With one-shot HSE06 on r2SCAN+rVV10 orbitals and geometries, we obtain for a free-standing (101) film of 5 cation layers cut from tetragonal (P42/nmc) ZrO2 (indexed on a 3.6 × 3.6 × 5.2 Å cell, with 4 × (O replaced by 2 F) on each face per 45 Å² cell) (remark: not checked against measurements; it may have no barrier to the lower form; only metastable) an energy with respect to the bulk monoclinic (P21/c) phase and isolated HF and H2O molecules at 0 K of -146.4 meV per cation and an ionisation energy change ΔIE from the bare film (bulk band-edge reference, two-face average) of 0.76 eV.